Calculated properties

HfTaV4 in No. 216, (110) surface / r²SCAN / E_surf: 2.38 J m-2
gadolinium scandate in No. 185, (11-20) surface / r²SCAN / E_surf: 1.06 J m-2
I4Na2Sr in No. 65, (201) surface / r²SCAN+rVV10 / E_surf: 0.22 J m-2
Mn2FeCo in F-43m, (100) surface / r²SCAN / E_surf: 2.02 J m-2
Na3AuSe2 in R-3c, (10-10) surface / r²SCAN+rVV10 / E_surf: 0.50 J m-2
Co13Nd2Ru4 in No. 160, (11-23) surface / r²SCAN / E_surf: 2.02 J m-2
TaVW in No. 107, (110) surface / r²SCAN / E_surf: 2.85 J m-2
NiRh2Ti in No. 123, (111) surface / r²SCAN / E_surf: 2.35 J m-2
KPtSb2 in Cmcm, (110) surface / r²SCAN+rVV10 / E_surf: 0.48 J m-2
Al8In3Sb12Sc in No. 1, (-411) surface / r²SCAN / E_surf: 0.58 J m-2
Cr3Fe3Li4Nb2O16 in No. 8, (010) surface / r²SCAN+U / E_surf: 1.19 J m-2
Sr2Rh3Sn in R-3m, (11-23) surface / r²SCAN / E_surf: 1.08 J m-2
Ag2In2S5Zn in No. 8, (110) surface / r²SCAN+rVV10 / E_surf: 0.65 J m-2
antiperovskite Co3CuN, (100) surface / r²SCAN / E_surf: 2.02 J m-2
Cd2CuGaS4 in No. 121, (101) surface / r²SCAN / E_surf: 0.52 J m-2
CsSe2SnTe in No. 2, (101) surface / r²SCAN+rVV10 / E_surf: 0.23 J m-2
phosphorus tetroxide in No. 15, (10-2) surface / r²SCAN+rVV10 / E_surf: 0.17 J m-2
LuRu2Sc in No. 225, (311) surface / GGA-PBEsol / E_surf: 1.92 J m-2
AgKSn3 in No. 107, (102) surface / r²SCAN+rVV10 / E_surf: 0.59 J m-2
NdMgNi4H4 in Pmn21, (011) surface / r²SCAN / E_surf: 1.16 J m-2
MgMoN2 in P63/mmc, (0001) surface / r²SCAN (remark: may be polar) / E_surf: 3.79 J m-2
Heusler GaNbNi2, (311) surface, ISPIN = 1 / r²SCAN / E_surf: 2.22 J m-2
HfO2 in Pbcn, (120) surface / r²SCAN / E_surf: 1.57 J m-2
Ti3Zr in No. 194, (0001) surface / GGA-PBEsol / E_surf: 2.01 J m-2